r2SCAN+rVV10 gives amorphous SiAlOxNy (Si:Al = 72:28, O:N = 63:37) (remark: a learned potential made the glass; this method failed its lab check; its conductivities tend to be low) a Allen-Feldman thermal conductivity at 300 K of 1.14 W/(m K) and a thermal diffusivity at 300 K of 0.569 mm²/s. r2SCAN+rVV10 predicts that amorphous AlSiOxNy (Al:Si = 65:35, O:N = 63:37) (remark: a learned potential made the glass; this method failed its lab check; its conductivities tend to be low) has a Allen-Feldman thermal conductivity at 300 K of 1.36 W/(m K) and a thermal diffusivity at 300 K of 0.601 mm²/s. r2SCAN+rVV10 predicts that amorphous ZrYOxNy (Zr:Y = 54:46, O:N = 95:5) (remark: a learned potential made the glass; this method failed its lab check; its conductivities tend to be low) has a Allen-Feldman thermal conductivity at 300 K of 0.953 W/(m K) and a thermal diffusivity at 300 K of 0.402 mm²/s. r2SCAN+rVV10 gives amorphous As₄₁Ge₂₈Se₃₁ (remark: a learned potential made the glass; this method failed its lab check; its conductivities tend to be low) a Allen-Feldman thermal conductivity at 300 K of 0.181 W/(m K) and a thermal diffusivity at 300 K of 0.124 mm²/s.